crystal & symmetry & case & method & transition level above valence band (0/-1) [eV] & transition level below conduction band (0/-1) [eV] \\
\hline
alpha-Al2O3 & R-3c & substitutional gold impurity at the aluminum site (AuAl), M_tot = 2 μ_B at q = 0, M_tot = 1 μ_B at q = -1 & DD-r2SCAN & 4.65 & 5.50 \\